Q: What does r2SCAN give for an O atom (bonded to 2 In and 2 Zn; 2.90 Å from the defect) at an O vacancy holding one H (charge -1; as H on metal; the missing O was bonded to 4 Zn; nearest metals Zn at 1.6 Å, Zn at 1.6 Å, Zn at 1.8 Å, Zn at 2.1 Å and Zn at 3.3 Å) in amorphous InZnO_x (In/Zn = 1/2) (remark: not checked against measurements; a learned potential made the glass; it may ionize in a larger cell; metals trap two of the electrons, and in HSE06 such forms are almost never as stable as charge +1; without the cell's charged background, about 0.2 eV higher per unit of positive charge; with the core hole its sign may differ)?
A: The initial-state O 1s core-level shift (CLS) from the mean O binding energy in the defect-free film is 0.07 eV and the O 1s binding energy shift in the initial-state approximation, relative to the same atom without the defect is -0.11 eV.

Task: estimate the HSE06 result for an N vacancy in the near-interface region of SiO₂ on polar-face GaN (interface 2: N-polar GaN(000-1) against SiO₂, site 3.2 Å into GaN with 4 Ga neighbours) (remark: one site in one model; a metastable level; this method missed its lab check).
Answer: 0/-1 trap level above the valence band edge of amorphous SiO₂ 3.98 eV and energy from the 0/-1 transition level up to the amorphous SiO₂ CBM 3.49 eV

Task: estimate the HSE06 on r²SCAN geometries result for an O atom (bonded to 2 In and 1 Ga; 3.95 Å from the defect) at an O vacancy holding two H (charge 0; as two H on metals; the missing O was bonded to 1 In and 2 Ga; nearest metals Ga at 2.0 Å, Ga at 2.1 Å, In at 2.4 Å, In at 2.9 Å and Ga at 3.6 Å) in amorphous InGaO_x (In/Ga = 2/1) (remark: such values missed their lab check; a learned potential made the glass).
Answer: nuclear quadrupole coupling constant C_Q of ¹⁷O 5.29 MHz

Q: What does DD-r²SCAN give for substitutional Ta on the Al site in alpha-alumina (space group No. 167) (overall spin moment 0 μB when the defect charge is +2, 1 μB when it is +1) (remark: such values missed their lab check)?
A: The vertical emission energy for radiative electron capture at charge state +2 is 3.53 eV, the vertical electron photoionization energy of the defect in charge state +1 is 6.12 eV, the vertical photoluminescence energy for hole capture at charge +1 is 4.03 eV and the vertical valence-band-to-defect transition energy, initial charge +2 is 6.62 eV.

Q: What does rev-vdW-DF2 give for the reaction Ni(Me-amd)2* → Ni(Me-amd)* + Me-amd* on Al-terminated Ni2Al3(10-11) (Me-amd: N,N'-dimethylacetamidinate) (remark: this method puts whole depositions too far uphill)?
A: The ΔE_rxn (species adsorbed separately) is -1.15 eV.

Task: estimate the r²SCAN + Landauer transport result for the Ni-doped Σ9 (221)[1-10] symmetric tilt grain boundary in bcc Mo (substituted for Mo, areal solute concentration 1.12 atoms/nm²) (remark: this method missed its lab check on pure metals' clean boundaries; may not be converged).
Answer: impurity-induced excess boundary resistance (resistance × area) -0.052 fΩ m², areal resistance 0.842 fΩ m², ⟨R⟩, average electron reflection probability 50.2 % and Landauer conductance per unit area 0.5959 ×10¹⁵ S/m²

Task: estimate the r2SCAN result for an O atom (bonded to 1 In and 2 Ga; 2.74 Å from the defect) at interstitial H (charge +1; as a hydroxyl; nearest metals Ga at 2.2 Å, Ga at 2.5 Å, In at 2.6 Å, Ga at 2.8 Å and Ga at 3.0 Å) in amorphous InGaO_x (In/Ga = 1/5) (remark: not checked against measurements; a learned potential made the glass; without the cell's charged background, about 0.2 eV higher per unit of positive charge; with the core hole its sign may differ).
Answer: initial-state O 1s core-level shift (CLS) from the mean O binding energy in the defect-free film -0.31 eV and O 1s binding energy shift in the initial-state approximation, relative to the same atom without the defect -0.04 eV

Task: estimate the LAK on r²SCAN geometries result for a Zn atom (bonded to 5 O; 3.03 Å from the defect) at an O vacancy (charge +2; the missing O was bonded to 4 Zn; nearest metals Zn at 1.9 Å, Zn at 2.0 Å, Zn at 2.3 Å, Zn at 2.4 Å and Ga at 2.9 Å) in amorphous GaZnO_x (Ga/Zn = 1/5) (remark: such values missed their lab check; a learned potential made the glass).
Answer: ⁶⁷Zn quadrupolar coupling constant C_Q -20.1 MHz

Task: estimate the r²SCAN+rVV10 result for Ca/Zr co-substituted wurtzite GaN with cation-site fractions of 16.7% Ca and 16.7% Zr ((0001) film, 0% biaxial strain, one Ga₃₂Ca₈Zr₈N₄₈ SQS) (remark: not checked against measurements).
Answer: k_t² 7.6 %

Q: What does DD-r²SCAN give for substitutional Sb on the Zn site in zinc-blende ZnTe (overall spin moment 1 μB when the defect charge is 0, 0 μB when it is -1)?
A: The trap level Et − Ev (0/1-) is 1.74 eV and the trap depth Ec − Et (0/1-) is 0.75 eV.

Q: What does r²SCAN+rVV10 give for a parallel bilayer of H-WTe2 on PtS2 with its upper layer shifted 5/12 of the cell's long diagonal from AbC CaC stacking (sites lettered from the bottom, anions in capitals, strained to a common lattice, AbC AbA is at 1/3) (remark: not checked against measurements)?
A: The energy relative to AbC AbA stacking is 7.67 meV per unit cell, the perpendicular distance between facing atomic planes of neighbouring layers is 3.337 Å and the electrostatic potential difference (vacuum above minus vacuum below) is 305.8 mV.

Q: What does r²SCAN on r²SCAN+rVV10 geometries give for one Ar atom in Na₂Si₂O₅ (amorphous) (at one cell's bottleneck, in a ring of 4 Na, 3 Si and 7 O atoms, centred 0.98 Å from the nearest atom of the undisturbed glass, closest contact Ar to O 2.71 Å) (remark: not checked against measurements; a learned potential made the glass; bonds of the glass change)?
A: The activation energy for permeation, from the gas phase to the top of the easiest path through the glass is 1.85 eV and the Ea for diffusion (highest transition state on the easiest route through the glass vs. the most stable site) is 1.59 eV.

Task: estimate the BEEF-vdW on rescaled rev-vdW-DF2 geometries result for the Pd_Pt defect 4.0 Å beneath the Si-terminated (011) surface of PtSi (lattice parameters b < a < c) (remark: the same calculation in rev-vdW-DF2 missed its lab check on pure metals).
Answer: E_sub (Pd replacing Pt, solid Pd and Pt as references) 0.23 eV

Task: estimate the RPBE on r²SCAN geometries result for Be on Ir's site in amorphous Ir45Ta55 (mean over sites) (remark: not checked against measurements; a learned potential made the glass; only 2 sites gave a value; sites were chosen for an easy hop of the host's atom).
Answer: binding energy to a neighboring Ir vacancy (positive = attractive) -0.10 eV and hopping barrier to a neighbouring vacant Ir site 1.22 eV

Q: What does DD-r²SCAN give for a complex of substitutional W on the Hf site and an O vacancy in monoclinic hafnium oxide (4-fold Hf-coordinated O site, mean distance 2.20 Å, total magnetic moment 2 μB for q = +2 and 1 μB for q = +1, metastable configuration for q = +2)?
A: The ΔQ (+2/+1) is 3.66 amu^½ Å and the maximum atomic displacement between charge states +2 and +1 is 0.17 Å.

Task: estimate the r²SCAN with HSE06 band edges result for substitutional Se on the F site in rutile magnesium fluoride (space group No. 136) (best-case growth conditions for incorporation, μ_Se = 0 eV and μ_F = -4.27 eV with the elemental standard states as zero) (remark: not checked against measurements).
Answer: formation energy (charge +1, Fermi level at VBM) 0.12 eV, formation energy (charge 0, Fermi level at VBM) 3.95 eV, formation energy (charge -1, Fermi level at VBM) 9.81 eV and formation energy ΔEf with the Fermi level at the center of the bandgap 3.95 eV

Task: estimate the rev-vdW-DF2 result for the band of the bend of OH bonded to Si (mixed with the bend of CH bonded to two C and Hf; Si-O stretch of OH bonded to Si; the lower in wavenumber of 2 such; one mode per cell) at the reacting site before the step O-Hf(C5H5)2Cl* + H2O → O-Hf(C5H5)2(OH)* + HCl (earlier: HfCp2Cl2 binds at O-H and loses Cl as HCl) on (101)-oriented alpha-cristobalite SiO₂ with 4.9 Q3 Si-OH surface sites per nm² (cell area 1.6 nm²) (remark: not checked against measurements).
Answer: infrared intensity I⊥ (per cell, field perpendicular to the surface plane) 22 km/mol

Q: What does B2GP-PLYP-D3(BJ)//ωB97X-D3(BJ) give for gaseous MoCl5(OSiMe3) (name: pentachloro(trimethylsiloxo)molybdenum) (remark: not checked against measurements)?
A: The vertical ionization potential is 10.09 eV, the E(neutral) − E(anion) with both at the neutral equilibrium geometry is 3.76 eV, the adiabatic electron affinity (AEA) is 4.10 eV and the vertical electron detachment energy of the anion is 4.14 eV.

Task: estimate the result of a mean-field microkinetic model on r²SCAN+rVV10//rev-vdW-DF2 (worse than guessing on published processes) for the thermal ALD recipe for CoSi₂ on silicon-terminated CoSi₂(111) with Co(iPr-amd)2 dosed before Si₂H₆ (doses: 10 Pa for 2 s then 100 Pa for 10 s, with 5 s purges, iPr-amd: N,N'-diisopropylacetamidinate) (remark: this model missed its lab check; growth from the precursor alone may be false; the precursor already loosens a ligand as it lands; the model has no sink for the precursor's carbon, so any that stays limits growth; the precursor may be bound too weakly, as this method favours another spin; saturation is unsure, as dense layers rebuild the surface; no growth of CoSi2, with solid C favoured; that may be false, as this functional puts deposition too far uphill).
Answer: net growth per cycle of cobalt at a deposition temperature of 300 °C 0.048 atoms/nm² and net growth per cycle of silicon at a deposition temperature of 300 °C 0.095 atoms/nm²

Q: What does rev-vdW-DF2 give for HI adsorbed on Si-terminated Mo₃Si(110) precovered with 5.9 I per nm² (surface cell area 1.35 nm²)?
A: The adsorbate I–H bond length is 1.64 Å.

Task: estimate the r²SCAN+rVV10//rev-vdW-DF2 result for the reaction HCOOH* → HCOO* + H* on Ru(0001) precovered with 1.9 (Cp) per nm² (1.59 nm² cell) (remark: the same calculation in rev-vdW-DF2 missed its lab check on clean surfaces' barriers).
Answer: Ea from the adsorbed reactant 0.12 eV and activation energy of the reverse reaction from the separately adsorbed products 1.70 eV

Task: estimate the PBE0-D3(BJ)//ωB97X-D3(BJ) result for the reactant complex of the gas-phase abstraction Al(C2H5)3 + F → Al(C2H4)(C2H5)2 + HF (doublet) (remark: not checked against measurements).
Answer: H_rel (298 K, separated reactants as zero) -386.6 kJ mol⁻¹

Task: estimate the HSE06 (relaxed in HSE06) + transition-state theory with r²SCAN prefactors result for interstitial hydrogen in amorphous indium aluminum zinc oxide (In:Al:Zn = 3:1:2) (simulation cell of 154 atoms, sample ID 3) (remark: a learned potential made the glass; the activation energy is too high, to judge by measurements on In-Ga-Zn oxides).
Answer: log D (base 10, D in cm²/s) for the +1 charge state at 100 °C -20.1, log D (base 10, D in cm²/s) for the +1 charge state at 200 °C -16.1, log D (base 10, D in cm²/s) for the +1 charge state at 300 °C -13.4 and log D (base 10, D in cm²/s) for the +1 charge state at 400 °C -11.5

Task: estimate the rev-vdW-DF2//r²SCAN+rVV10 result for NF₃ on the unpassivated (10-10) face of wurtzite ZnO (molecular adsorbate, areal density 0.75 nm⁻²) (remark: not checked against measurements; at best metastable, as a reacted form is lower in r2SCAN+rVV10).
Answer: binding energy to the surface (negative if bound) -0.26 eV

Q: What does r²SCAN+rVV10 on rev-vdW-DF2 geometries give for an ordered monolayer of the amine C10H6F17N (R-NH2 → RNH2*, R = 1H,1H,2H,2H-perfluorodecyl) on bare Al(111) (3.63 molecules per nm², 1 per cell) (remark: not checked against measurements; a thicker slab binds a little more weakly)?
A: The energy of reaction per attached molecule starting from the unfunctionalised substrate and the gas (negative if downhill) is -1.61 eV.

Q: What does RPBE//rev-vdW-DF2 give for the reaction HCHO* → CH2* + O* on Rh(111) precovered with 3.0 CH2CHCH2 per nm² (1.01 nm² cell) (remark: any barrier to entering the layer is left out)?
A: The Ea,app (from the gas-phase reactant) is 1.13 eV.

Q: What does r²SCAN+rVV10 give for the etch step (*Ge)GeH2Cl → *GeCl + GeH2(g) (GeH2 leaving) on Ge(111) with a single hydrogen atom chemisorbed on each first-layer germanium atom (1.25 nm² surface cell)?
A: The ΔE_ZPE to the separated products is -0.14 eV.

Q: What does r²SCAN+rVV10 give for the reaction Si-O + H2S → Si-SH + H-O of one molecule with one Si-O bond in fluorosilicate glass (SiOF) with 7% F (modelled as Si36F8O68) (at one 1.59 Å bond picked as typical, with the attacked Si bonded to 1 F and 3 O, and the leaving O to 2 Si at an angle of 153° to the bond) (remark: this method missed its lab check on reaction energies; the glass is a bond-switching model; the attacked bond doesn't fully break)?
A: The ΔG of reaction at 25 °C, 1 bar per gas is 1.94 eV, the ΔG of reaction at 400 °C, 1 bar per gas is 2.56 eV and the ΔG of reaction at 900 °C, 1 bar per gas is 3.34 eV.

Task: estimate the HSE06 result for C on Si's site with added F near the interface of nitrided SiO2 on the polar faces of 4H-SiC (interface 1, nitrided SiO₂ against the Si face ((0001)) of 4H-SiC, 3.2 Å into the 4H-SiC) (remark: one site in one model; the passivant doesn't stay bonded at the defect; not checked against measurements).
Answer: energy gained by moving F from an interstitial site 7.3 Å into 4H-SiC to the bound site, EF at the valence-band edge of 4H-SiC 1.90 eV

Q: What does LDA give for an uncharged 180° domain wall in an SnS-type monolayer of Ge2STe (Ge and S above, Ge and Te below) (wall initially centred on an upper-metal row, two walls per 10-cell supercell) (remark: not checked against measurements; the wall may be at a saddle, and functionals differ widely)?
A: The domain-wall energy per unit length (negative when stripes are favoured) is 62.41 meV/Å, the domain-wall width from the steepest row-to-row gradient is 7.3 Å and the maximum polar displacement between domain walls normalized to the single-domain value is 1.

Task: estimate the PBEsol ΔSCF on r²SCAN+rVV10 geometries result for a surface O atom (bonded to 4 La; 3.1 Å below the adsorbate-free surface's top heavy atom) beside intact adsorbed HCOOH on hydroxyl-terminated hexagonal La₂O₃(0001) with a surface OH density of 10.0 nm⁻² (θ = 0.83 nm⁻²) (remark: its lab check passed, but had no case like this; one of several forms of this termination; the surface is metastable, as it has a lower form; the substrate's O line converged slowly; at best metastable, as a reacted form is lower; a bond of the surface opens; a little less sure, as it converged slowly).
Answer: O 1s binding energy shift relative to the substrate peak -0.29 eV

Task: estimate the ωB97M-V/C-PCM//B3LYP-D4 result for the aqueous oxidation of the Si-C bond of SiF3-CH2SiH3 (a cluster model of SiC or SiCO) by HO2⁻ (3 further explicit waters, etchant at 1 mol/L, multistep oxidation) (remark: this method missed its lab check; no saddle was found, so a constrained structure stands in for it; in ωB97M-V/SMD it lies below a neighboring minimum, so is no barrier from that side).
Answer: Gibbs free energy change at 25 °C from the separated reactants to transition state 1 (Si-O bond-forming step) 24.0 kJ mol⁻¹